DFT results

Within HSE06+D3(BJ)-ATM, Sc2O2Se (space group I4/mmm) is found to have a calculated widest gap near the Fermi level of 1.960 eV and a calculated gap between filled and empty levels of 1.960 eV. Within r²SCAN, MgScZr₆Si₈ (space group C2) (remark: doubtful: it includes the strain energy of another functional's geometry) is found to have an energy of mixing from ScZr3Si4 and MgZr3Si4 in the Imm2 structure of 7.667 meV/atom. A carbon-on-nitrogen substitution (C(N)) (site 4 of 4) in ScInGa₂N₄ (space group Pm) (site fraction 1/16) was studied in MACE-MPA-0 (machine-learned potential), where its substitution energy equals 2.40 eV. Al4P3Sb (space group Cm) was studied in r²SCAN, where its calculated band gap equals 0.34 eV. InGaSeTe (space group C2) was studied in DFT-LDA, where its calculated smallest direct gap equals 0.369 eV. Within GGA-PBEsol, the CaSn(0 1 0) surface (space group Cmcm) (film 5.6 angstroms in thickness) is found to have a density of states within about 0.2 eV of the Fermi level of 0.435 states/eV per atom. A neutral carbon vacancy (V(C)) in TiC (space group P6₃/mmc) (C-rich limit, 32-atom supercell) was studied in PET-OMat-S (machine-learned potential), where its formation energy equals 1.60 eV. Within GGA-PBE, Au₂InSb (space group P2₁/m) (remark: doubtful) is found to have a density of states within about 0.2 eV of the Fermi level of 0.397 states/eV per atom. W4MoS10 (space group Cm) was studied in MACE-MPA-0+D3(BJ) (machine-learned potential) (remark: without LO-TO splitting), where its highest zone-center phonon equals 458 cm⁻¹. Within DFT-LDA, the ordered Ga₀.₇₅Al₀.₂₅As(0 1 0) surface (space group Cm) (film 4.0 angstroms in thickness) is found to have an electron affinity of 4.00 eV. Within vdW-DF-cx, a lead-on-indium substitution (Pb(In)) in In₂AlP₂Sb (space group I4̄m2) (site fraction 1/10) (remark: doubtful: it includes the strain energy of another functional's geometry) is found to have a substitution energy of 1.18 eV. Within r²SCAN, a silicon-on-germanium substitution (Si(Ge)) in ordered Sn₀.₅Ge₀.₅ (space group C2/m) (10% Si doping, +4.5% biaxial strain in the (010) plane) is found to have a density of states within about 0.4 eV of the Fermi level of 0.385 states/eV per atom. TiO₂ (space group P3₁21) was studied in DFT-LDA, where its calculated band gap equals 3.14 eV. In experiments on TiO2 (TiO2(B)), the band gap is 3.0 eV (n-type). Within GGA-PBEsol, SnSi₂O₆ (space group C222) is found to have a calculated band gap of 3.33 eV. Within GGA-PBEsol, a niobium-on-zirconium substitution (Nb(Zr)) in a sheet of ordered Zr₀.₅Ti₀.₅Te₂ (25% Nb doping) is found to have a density of states within about 0.4 eV of the Fermi level of 0.487 states/eV per atom. Co₂RhAl₃ (space group P3̄m1) was studied in GGA-PBE, where its density equals 6.790 g/cm³, its mean distance to the nearest neighbour equals 2.481 Å, its lattice constant a equals 4.107 Å, its lattice constant c equals 5.052 Å, its mean distance from Co to its 8 nearest neighbours equals 2.511 Å and its mean distance from Rh to its 8 nearest neighbours equals 2.534 Å. Within GGA-PBEsol, ordered In₁.₅Al₀.₅O₃ (space group R3) is found to have an elastic constant C44 of 71.52 GPa, a highest zone-centre vibration of the computed cell of 627.0 cm⁻¹, a Poisson's ratio (Hill average) of 0.311, a longitudinal speed of sound in a polycrystal of 6.458 km/s, a transverse speed of sound in a polycrystal of 3.380 km/s and an elastic Debye temperature of 498.1 K. Within rev-vdW-DF2, a 2D sheet of C (space group R3̄m) (2-layer-thick film) is found to have a cleavage energy of 0.38 J/m². the InCu₃O₂(0001) surface (space group R3̄m) (film 9.7 angstroms in thickness) was studied in GGA-PBEsol, where its density of states within about 0.2 eV of the Fermi level equals 0.053 states/eV per atom. Within MACE-MPA-0+D3(BJ) (machine-learned potential), the neutral oxygen interstitial (Oᵢ) in ordered Ge₂.₅Si₀.₅N₄ (space group I4̄) (28-atom cell, chemical potentials of the pure elements) is found to have a formation energy of 1.24 eV. the ordered Sn₀.₂₅Si₀.₇₅(1 0 0) surface (space group Fmm2) (8.1-Å-thick slab passivated with hydrogen) was studied in HSE06@PBE, where its ionization energy equals 5.04 eV. Within GGA-PBEsol, the alpha-quartz SiO₂(0001) surface (film 9.2 angstroms in thickness) is found to have an ionization energy of 8.54 eV. Experiment gives SiO2 (amorphous) an ionisation energy of 9.4 eV. Within GGA-PBEsol, the FeGa₃(0 0 1) surface (space group P4₂/mnm) (film 16.2 angstroms in thickness) is found to have a surface energy of 1.94 J/m². ordered CdS₀.₂Te₀.₈ (space group R3m) was studied in PET-OMat-S (machine-learned potential), where its formation energy equals -0.47 eV per atom.